Pd6Zn2P [P-62m] / DFT (r2SCAN) / calculated E_gap 0.0 eV
PbHg2S2I2 [P4/mbm] / hybrid DFT (HSE06) / calculated E_gap 2.3 eV
K3Ru2O6 [R3] / hybrid DFT (HSE06) / calculated E_gap 1.7 eV
Fr(NH3)2NH2 [C222_1] / hybrid DFT (HSE06) / calculated E_gap 3.4 eV
La2Pd4AuSb3 [P-4m2] / DFT (r2SCAN) / calculated E_gap 0.0 eV
AlSe [P-6m2] / hybrid DFT (HSE06) / calculated E_gap 1.9 eV
NaTl2InBr6 [R-3] / r2SCAN+rVV10 / calculated E_gap 2.8 eV
C12H11N5O2S [Pc] / hybrid DFT (HSE06) / calculated E_gap 2.5 eV
TlTi2(PO4)3 [R-3c] / hybrid DFT (HSE06) / calculated E_gap 4.1 eV
SrCuCrTe3 [Cmcm] / r2SCAN+rVV10 / calculated E_gap 0.0 eV
ordered MoSe1.5S0.5 [P3m1] / hybrid DFT (HSE06) / calculated E_gap 1.2 eV
MnPtGeO6 [P-31c] / hybrid DFT (HSE06) / calculated E_gap 1.2 eV
Zn4MnSe5 [R3m] / hybrid DFT (HSE06) / calculated E_gap 2.5 eV
CsCrMoF6 [C2/c] / hybrid DFT (HSE06) / calculated E_gap 3.9 eV
IrSi3As2 [P1] / hybrid DFT (HSE06) / calculated E_gap 1.0 eV
CoF3 [C222] / hybrid DFT (HSE06) / calculated E_gap 3.9 eV